First-principles data

crystal & space group & functional & optical transmission window width above the lowest-energy plasmon [eV] & spectral width of the hyperbolic region [eV] & chroma in the L*a*b* color space & L* & red–green coordinate a* & b* \\
\hline
TaHgS$_{2}$ & P6$_{3}$/mmc & r2SCAN+rVV10 & 0.55 & 0.66 & 7 & 66 & -1 & 7 \\
TaSe4 & Cccm & r²SCAN & 0.14 & 0.33 & 9 & 59 & -9 & 2 \\
InKC$_{4}$ & P6/mmm & r2SCAN+rVV10 & 0.00 & 0.43 & 25 & 66 & -16 & -18 \\
Y$_{3}$AsS$_{2}$ & Immm & r²SCAN & 0.11 & 0.00 & 48 & 45 & 48 & -1 \\
LiSb2 & P4/mmm & r²SCAN & 0.16 & 0.00 & 0.00 & 96 & 0.00 & 0.00 \\
Ta$_{3}$Hg$_{2}$S$_{6}$ & Amm2 & r2SCAN+rVV10 & 0.00 & 0.48 & 11 & 53 & -5 & -10 \\
ScHfN2 & P4/mmm & r²SCAN & 0.44 & 0.00 & 96 & 90 & -10 & 96 \\
Mg3Se8 & R-3 & r²SCAN & 0.00 & 0.00 & 6 & 53 & 1 & -6 \\